DFT results

| Crystal | Space group | System | Method | Remark | Surface energy per unit area [J m-2] |
|---|---|---|---|---|---|
| YScO₄ (010) | Cm | 3.5 Å thick film | MACE-MPA-0 (machine-learned potential) | - | 1.00 |
| BaSbAs (112̄0) | P3m1 | 12.0 Å thick film | PET-OMAD-S (machine-learned potential) | doubtful | 0.27 |